Ta4W3Mo4(110) surface [C2/m, no. 12] (film thickness 13.3 Å) was studied in DFT-PBEsol, where its density of states within about 0.2 eV of the Fermi level equals 0.699 states/eV per atom.

ordered ZrNi2In0.5Ga0.5(10-10) surface [P-3m1, no. 164] (film thickness 10.8 Å) was studied in vdW-DF2, where its work function equals 4.16 eV.

Rb2AgRhCl6(110) surface [Fm-3m, no. 225] (film thickness 14.0 Å) was studied in DFT-r2SCAN, where its mean distance to the nearest neighbour equals 2.603 Å, its distance between the film's outermost nuclei equals 13.93 Å and its shortest distance between two atoms equals 2.310 Å.

ZrAuCu(100) surface [I4mm, no. 107] (film thickness 6.8 Å) was studied in r2SCAN+SOC, where its density of states within about 0.2 eV of the Fermi level equals 0.798 states/eV per atom.